{"compound": "Ag2CdFe2S5", "space_group": "Cmc2_1", "method": "DFT-r2SCAN", "density [g/cm³]": 4.59, "energy above competing phases [meV/atom]": 32, "cohesive energy [eV/atom]": 3.58}
{"compound": "Cs2CoO3", "space_group": "C2/m", "method": "r²SCAN+U", "density [g/cm³]": 4.27, "energy above competing phases [meV/atom]": 89}
{"compound": "Na5AuSb2", "space_group": "R-3m", "method": "DFT-r2SCAN", "density [g/cm³]": 4.22, "energy above competing phases [meV/atom]": 8, "cohesive energy [eV/atom]": 2.29}
{"compound": "gallium(III) phosphate (GaPO4)", "space_group": "P-1", "lab value": "GaPO4 (α-quartz homeotype, P3121): density 3.57 g/cm³ (single crystal, 298 K)", "method": "DFT-PBE", "density [g/cm³]": 3.52, "energy above competing phases [meV/atom]": 37, "cohesive energy [eV/atom]": 5.17}
{"compound": "K4NaAs2", "space_group": "R-3m", "method": "r²SCAN+rVV10", "density [g/cm³]": 1.93, "energy above competing phases [meV/atom]": 149, "cohesive energy [eV/atom]": 1.93, "states at Fermi level [per eV per atom]": 1.33}
{"compound": "HgMoF6", "space_group": "R-3", "method": "r²SCAN+U", "density [g/cm³]": 5.68, "energy above competing phases [meV/atom]": 11}
{"compound": "HoMg", "space_group": "Pm-3m", "method": "DFT-r2SCAN", "density [g/cm³]": 5.84, "energy above competing phases [meV/atom]": -13, "states at Fermi level [per eV per atom]": 1.24}
{"compound": "KBPO4F", "space_group": "Cc", "method": "DFT-r2SCAN", "density [g/cm³]": 2.58, "energy above competing phases [meV/atom]": -25, "cohesive energy [eV/atom]": 5.49}